compound	symmetry	functional	remark	formation energy per atom [eV per atom]	experimental value
CdS$_{2}$SeTeZn$_{3}$	Imm2	PET-OMat-S (machine-learned potential)	-	-0.63	-
ordered Ge$_{0.375}$Sn$_{0.375}$Si$_{0.25}$	Cm	rSCAN	doubtful: it includes the strain energy of another functional's geometry	0.07	-
orthorhombic Te$_{2}$W	-	r²SCAN+D3(BJ)	-	-0.11	formation enthalpy = -38 kJ/mol, or -0.131 eV/atom (single crystal, 298.15 K, fluorine combustion calorimetry)
PbS$_{6}$Sn$_{5}$	C2/m	mBEEF	-	-0.36	-
ordered Pd$_{4}$Se$_{0.5}$S$_{0.5}$	P$\bar{4}$	MS0	doubtful: it includes the strain energy of another functional's geometry	-0.14	-
Ba$_{2}$InZn	Fm$\bar{3}$m	PBEsol+D3(BJ)	doubtful: it includes the strain energy of another functional's geometry	-0.23	-
IrCo3Te8	C2/m	rVV10	-	-0.15	-
O$_{15}$Sb$_{2}$Sr$_{5}$Ta$_{2}$	P3m1	r2SCAN meta-GGA	-	-2.86	-
O$_{2}$Ti(B)	-	optB88-vdW	doubtful: it includes the strain energy of another functional's geometry	-3.42	TiO2 (TiO2 type): formation enthalpy = -945 kJ/mol
MoV$_{2}$	I4/mmm	GGA-PBEsol	-	-0.09	-
Sn4PtS9Se	Cm	TM	doubtful: it includes the strain energy of another functional's geometry	-0.54	-
InRhRuTi	F$\bar{4}$3m	r²SCAN+SOC	doubtful: it includes the strain energy of another functional's geometry	-0.67	-
KSO4	P-1	vdW-DF-cx	-	-1.68	formation enthalpy = -458.3 kcal/mol for K2S2O8 (triclinic)
Al$_{3}$AuPt$_{2}$Zr$_{3}$	P$\bar{6}$2m	HSE06 hybrid DFT	doubtful: it includes the strain energy of another functional's geometry	-1.01	-
AuCuF$_{6}$	P2$_{1}$/c	PET-MAD-S 1.6 (machine-learned potential)	-	-1.34	-
Br$_{6}$Rb$_{2}$Zr	Fm$\bar{3}$m	r2SCAN meta-GGA	-	-1.99	-